Calculated properties

When the reaction [C6H4FN]H* + Hf(NMe2)4 → [C6H4FN]Hf(NMe2)3* + HNMe2 (Hf(NMe2)4 = tetrakis(dimethylamido)hafnium) at a full inhibitor layer of FC6H4NH2 (bound by FC6H4NH2 + OH* → C6H5NF* + H2O; 3.3 per nm²), less one molecule per cell, on amorphous HfO2 with 6.7 OH per nm² (1.19 nm² cell) is calculated with HSE06-D3(BJ)//r²SCAN+rVV10 (remark: not checked against measurements; one patch of a glass that a learned potential made; other bonds change too), the ΔE, separated reactants → adsorbed products is -1.24 eV and the reaction energy from the separated reactants to the separated products is -1.01 eV. When the reaction C6H15Si* + H2 → C6H16Si + H* at a full inhibitor layer of butyl(dimethylamino)dimethylsilane (bound by SiMe2(nBu)(NMe2) + H* → SiC6H15* + C2H7N; 2.1 per nm²) on amorphous SiO2 with 4.1 OH per nm² (1.45 nm² cell, gas at 10 Pa) is calculated with transition-state theory on HSE06-D3(BJ)//r²SCAN+rVV10 (remark: r2SCAN+rVV10 missed its lab check on layers' densities and losses; one patch of a glass that a learned potential made; the slab has a lower form), the log10 of the net rate per site in s⁻¹ at 150 °C, ignoring competing reactions is -28.3, the log10 of the net rate per site in s⁻¹ at 250 °C, ignoring competing reactions is -22.5, the log10 of the net rate per site in s⁻¹ at 350 °C, ignoring competing reactions is -18.5 and the log10 of the net rate per site in s⁻¹ at 450 °C, ignoring competing reactions is -15.6.